First-principles data

| formula | symmetry | case | theory | remark | result |
|---|---|---|---|---|---|
| bare β-Si3N4(0001) | - | surface N atom (bonded to 2 Si, and to Ge of the adsorbate; 0.3 Å below the adsorbate-free surface's top heavy atom) beside reacted GeH4 (split into GeH3 (on N and Si) and H (on Si)), coverage 0.67 per nm² | r2SCAN on r2SCAN+rVV10 geometries | the surface is metastable, as it has a lower form; other products may be lower | ground-state partial charge on N from Bader analysis -2.04 e; Bader charge on core-ionised N, counting the hole's positive charge -1.58 e |
| wurtzite aluminum nitride | P63mc, no. 186 | (Ge_Al–Ga_Al) defect complex, charge +1 | r2SCAN | - | Q_N (Bader, single atom at r = 1.1 Å from the defect centre) -1.97 e; Q_N (Bader, single atom at r = 2.0 Å from the defect centre) -2.14 e; 2-atom average of the N net atomic charge (Bader) at 2.5 Å from the defect center -2.20 e; 2-atom average of the N net atomic charge (Bader) at 3.0 Å from the defect center -2.14 e; Q_N (Bader, single atom at r = 3.3 Å from the defect centre) -2.20 e; Q_Al (Bader, single atom at r = 3.5 Å from the defect centre) 2.41 e |